When Mn₂Te₃ (R3̄c, rhombohedral) is calculated with r²SCAN, the density of states within about 0.2 eV of the Fermi level is 0.576 states/eV per atom and the largest spin moment on one atom is 3.509 μB.
We ran HSEsol on PbF₄ (I4/mmm, tetragonal) (at 2 GPa) and found that its calculated smallest direct gap is 3.923 eV.
When Hf₂SrPbO₆ (P6̄m2, hexagonal) is calculated with r²SCAN (remark: doubtful), the hole mass (harmonic mean over directions) is 1.659 m_e.
When zinc-blende FeN (F-43m) is calculated with r²SCAN, the density of states within about 0.2 eV of the Fermi level is 0.546 states/eV per atom and the mean Fermi velocity is 4.081 10⁵ m/s.